Relaxed structures from a DFT study of these cases:
- solid In(C9H16NO2)3 (C9H16NO2 has SMILES CCOCCN=C(C)C=C(C)[O-]); molecular crystal, hypothetical packing copied from the Ga analogue
- gaseous In(C9H16NO2)3 (C9H16NO2 has SMILES CCOCCN=C(C)C=C(C)[O-]); hypothetical packing copied from the Ga analogue

They can include metastable forms, forms that only their symmetry keeps from distorting, and reference structures, such as a clean host or a free molecule. Many lattices were held, and may come from another functional.

The crystal (In(C9H16NO2)3), relaxed in rev-vdW-DF2 with the lattice free:
{"group": "P2_1/c", "cell": {"a": 18.622, "b": 8.659, "c": 22.362, "beta": 122.21}, "sites": [["C", "4e", 0.0194, 0.2006, 0.5419], ["C", "4e", 0.0634, 0.0846, 0.8444], ["C", "4e", 0.0692, 0.7097, 0.9716], ["C", "4e", 0.0819, 0.6328, 0.9216], ["C", "4e", 0.1139, 0.6568, 0.5809], ["C", "4e", 0.1344, 0.0701, 0.9209], ["C", "4e", 0.1363, 0.7195, 0.1371], ["C", "4e", 0.1366, 0.6755, 0.2427], ["C", "4e", 0.1434, 0.1826, 0.9692], ["C", "4e", 0.1441, 0.2102, 0.2305], ["C", "4e", 0.1557, 0.5006, 0.8695], ["C", "4e", 0.1581, 0.5992, 0.926], ["C", "4e", 0.2091, 0.1993, 0.042], ["C", "4e", 0.2191, 0.1411, 0.5731], ["C", "4e", 0.2266, 0.6154, 0.291], ["C", "4e", 0.2281, 0.1313, 0.2554], ["C", "4e", 0.3143, 0.0671, 0.2094], ["C", "4e", 0.3319, 0.113, 0.1525], ["C", "4e", 0.3606, 0.0933, 0.9794], ["C", "4e", 0.3789, 0.5791, 0.4918], ["C", "4e", 0.3978, 0.7227, 0.1863], ["C", "4e", 0.4158, 0.1588, 0.5247], ["C", "4e", 0.4206, 0.6473, 0.255], ["C", "4e", 0.4548, 0.6656, 0.6139], ["C", "4e", 0.4617, 0.7282, 0.676], ["C", "4e", 0.4621, 0.1369, 0.8814], ["C", "4e", 0.4956, 0.0739, 0.5786], ["H", "4e", 0.0193, 0.1448, 0.4976], ["H", "4e", 0.0222, 0.1843, 0.8345], ["H", "4e", 0.0246, 0.5213, 0.3287], ["H", "4e", 0.0247, 0.5865, 0.8753], ["H", "4e", 0.0473, 0.1836, 0.0481], ["H", "4e", 0.0476, 0.619, 0.5582], ["H", "4e", 0.0616, 0.1345, 0.5901], ["H", "4e", 0.0904, 0.092, 0.8109], ["H", "4e", 0.0907, 0.0215, 0.3249], ["H", "4e", 0.092, 0.5781, 0.2149], ["H", "4e", 0.0925, 0.6195, 0.1134], ["H", "4e", 0.0934, 0.1571, 0.1811], ["H", "4e", 0.0991, 0.2207, 0.4467], ["H", "4e", 0.1152, 0.7353, 0.2741], ["H", "4e", 0.1269, 0.2003, 0.2703], ["H", "4e", 0.1482, 0.1664, 0.7209], ["H", "4e", 0.1546, 0.555, 0.6066], ["H", "4e", 0.1651, 0.0675, 0.5368], ["H", "4e", 0.1869, 0.1109, 0.3929], ["H", "4e", 0.1923, 0.5574, 0.85], ["H", "4e", 0.2016, 0.6781, 0.1575], ["H", "4e", 0.2217, 0.0047, 0.2575], ["H", "4e", 0.2254, 0.1457, 0.6248], ["H", "4e", 0.2287, 0.5408, 0.3319], ["H", "4e", 0.2488, 0.5478, 0.2622], ["H", "4e", 0.271, 0.7123, 0.3178], ["H", "4e", 0.2762, 0.0836, 0.5803], ["H", "4e", 0.2786, 0.1719, 0.3088], ["H", "4e", 0.2923, 0.5542, 0.7019], ["H", "4e", 0.3068, 0.1249, 0.9847], ["H", "4e", 0.326, 0.6397, 0.4461], ["H", "4e", 0.3424, 0.1221, 0.9246], ["H", "4e", 0.3526, 0.2349, 0.1603], ["H", "4e", 0.3638, 0.1392, 0.5343], ["H", "4e", 0.3742, 0.0756, 0.262], ["H", "4e", 0.3855, 0.7036, 0.276], ["H", "4e", 0.3859, 0.0423, 0.1611], ["H", "4e", 0.3924, 0.1167, 0.4704], ["H", "4e", 0.3995, 0.5258, 0.2444], ["H", "4e", 0.4078, 0.1649, 0.8285], ["H", "4e", 0.4371, 0.6061, 0.4924], ["H", "4e", 0.4526, 0.5949, 0.9304], ["H", "4e", 0.4576, 0.2079, 0.9202], ["H", "4e", 0.4577, 0.0152, 0.8935], ["H", "4e", 0.4737, 0.245, 0.7792], ["H", "4e", 0.4827, 0.5508, 0.0748], ["H", "4e", 0.4834, 0.6114, 0.8674], ["H", "4e", 0.4888, 0.6501, 0.2952], ["In", "4e", 0.2528, 0.6547, 0.5389], ["N", "4e", 0.1296, 0.7156, 0.5276], ["N", "4e", 0.2607, 0.0853, 0.0803], ["N", "4e", 0.3819, 0.6346, 0.555], ["O", "4e", 0.1281, 0.7141, 0.6916], ["O", "4e", 0.1839, 0.5475, 0.4342], ["O", "4e", 0.2335, 0.6392, 0.9763], ["O", "4e", 0.2512, 0.1675, 0.2053], ["O", "4e", 0.3167, 0.7332, 0.1412], ["O", "4e", 0.4342, 0.1794, 0.029]]}

A free molecule (27 C, 48 H, 1 In, 3 N and 6 O atoms), relaxed in rev-vdW-DF2:
85
pbc="F F F"
H 1.361 -1.693 -4.122
H 2.934 4.034 1.797
H -2.712 2.182 2.28
H 3.571 -2.445 -1.669
H 2.619 -3.198 -2.988
H 2.121 -3.383 -1.276
H 2.59 5.021 -1.399
H 4.123 4.137 -1.422
H 3.716 5.169 -0.012
H -2.116 4.386 2.377
H -1.741 5.065 0.759
H -0.418 4.676 1.867
H -1.124 0.375 -5.118
H 0.268 -0.638 -5.601
H 0.441 1.128 -5.507
H 2.745 3.182 3.761
H 1.27 2.221 4.05
H 2.842 1.413 3.918
H -3.885 0.37 2.261
H -3.186 -1.182 1.693
H -4.182 -0.185 0.604
H -5.507 -1.013 -3.278
H -3.8 -1.534 -3.346
H -4.507 -0.617 -4.702
H 3.824 -3.206 1.251
H 2.578 -4.416 1.662
H 4.248 -4.604 2.263
H -1.021 -2.807 4.026
H -0.876 -4.584 4.054
H -2.42 -3.829 3.573
H -4.07 0.469 -1.84
H -4.782 1.393 -3.194
H 2.776 -3.798 4.103
H 3.986 -2.551 3.689
H 0.243 -3.586 2.037
H -1.113 -4.667 1.561
H -2.324 1.913 -1.632
H -2.781 2.961 -3.015
H 2.541 -1.335 1.3
H 3.235 -0.552 2.756
H -1.153 -3.323 -0.533
H 0.122 -2.255 0.143
H -0.678 2.404 -4.185
H -0.381 3.088 -2.572
H 0.254 -0.632 1.977
H 0.901 0.175 3.412
H -1.309 -1.184 -1.604
H -2.746 -1.42 -0.594
O -2.767 0.904 -3.397
O 2.009 -2.193 3.15
O -1.489 -2.626 1.407
O 1.627 -0.817 -0.929
O 2.206 2.41 -1.01
O -0.51 2.904 -0.1
C 1.161 -1.034 -3.277
C 2.513 3.198 1.238
C -2.048 1.922 1.455
C 1.729 -1.427 -2.07
C 2.623 3.282 -0.154
C -1.297 2.974 0.923
C 0.383 0.124 -3.585
C 2.026 2.118 2.023
C -2.198 0.6 0.939
N 0.041 1.045 -2.704
N 1.418 1.052 1.523
N -1.36 0.058 0.069
C 2.555 -2.691 -2.017
C 3.31 4.481 -0.764
C -1.416 4.351 1.532
C -0.035 0.252 -5.036
C 2.237 2.241 3.52
C -3.427 -0.149 1.41
C -4.498 -0.725 -3.607
C 3.455 -3.871 2.045
C -1.325 -3.734 3.518
C -4.077 0.571 -2.946
C 3.1 -3.103 3.313
C -0.855 -3.719 2.079
C -2.228 2.043 -2.726
C 2.332 -1.055 2.348
C -0.97 -2.424 0.095
C -0.76 2.202 -3.107
C 1.137 -0.103 2.371
C -1.66 -1.231 -0.558
In 0.581 1.046 -0.54

A free molecule (27 C, 48 H, 1 In, 3 N and 6 O atoms), relaxed in rev-vdW-DF2:
85
pbc="F F F"
H -0.535 4.009 2.371
H 0.087 -4.278 2.587
H -1.187 -2.588 -3.027
H 2.482 2.572 2.99
H 1.712 4.151 2.63
H 2.606 3.254 1.361
H -2.526 -2.725 4.012
H -1.173 -2.244 5.047
H -1.239 -3.914 4.394
H -2.255 -4.321 -1.992
H -3.459 -3.772 -0.778
H -1.896 -4.398 -0.233
H -3.649 3.544 1.127
H -2.618 4.398 2.31
H -3.619 3.025 2.829
H 1.576 -5.049 1.264
H 1.69 -4.351 -0.371
H 2.902 -3.925 0.86
H -0.586 -1.125 -4.497
H 0.407 0.296 -4.04
H -1.36 0.44 -4.199
H -3.81 3.908 -3.842
H -2.657 4.09 -2.49
H -4.387 4.447 -2.242
H 4.858 -2.471 3.71
H 3.21 -3.149 3.574
H 3.548 -1.862 4.76
H 5.162 0.774 -3.716
H 3.686 0.786 -4.72
H 3.886 -0.446 -3.444
H -3.206 1.662 -2.878
H -4.942 2.013 -2.642
H 2.35 -0.957 2.733
H 3.972 -0.228 2.92
H 3.796 1.352 -1.684
H 3.607 2.594 -2.954
H -3.147 0.234 -1.091
H -4.863 0.485 -0.629
H 4.179 -0.756 -0.378
H 3.048 0.125 0.706
H 1.425 3.109 -1.892
H 1.718 1.77 -0.732
H -4.189 1.384 1.565
H -3.528 -0.243 1.287
H 1.813 -0.843 -1.166
H 2.508 -2.45 -0.885
H -0.683 2.318 -1.024
H -0.587 1.967 -2.759
O -3.744 2.223 -0.951
O 3.819 -1.673 1.427
O 2.002 1.287 -2.735
O 0.933 1.209 1.353
O -0.857 -1.094 2.72
O -2.002 -1.765 0.086
C -0.551 2.997 1.966
C 0.089 -3.248 2.229
C -1.192 -1.919 -2.166
C 0.694 2.395 1.824
C -0.698 -2.356 2.962
C -1.818 -2.414 -1.017
C -1.853 2.476 1.693
C 0.974 -2.98 1.147
C -0.723 -0.596 -2.412
N -2.086 1.268 1.216
N 1.07 -1.801 0.548
N -0.492 0.287 -1.451
C 1.935 3.153 2.231
C -1.444 -2.858 4.175
C -2.387 -3.812 -1.028
C -3 3.418 2.005
C 1.837 -4.145 0.702
C -0.544 -0.226 -3.87
C -3.679 3.782 -2.757
C 3.786 -2.229 3.75
C 4.074 0.606 -3.706
C -3.918 2.339 -2.361
C 3.433 -1.177 2.719
C 3.409 1.53 -2.708
C -3.83 0.872 -0.499
C 3.347 -0.872 0.341
C 1.304 2.017 -1.727
C -3.456 0.813 0.977
C 2.161 -1.535 -0.379
C -0.182 1.68 -1.774
In -0.536 -0.267 0.741
